Calculated properties

TmIn₂ (Cmmm)
functional: r²SCAN
formation energy: -0.5 eV/atom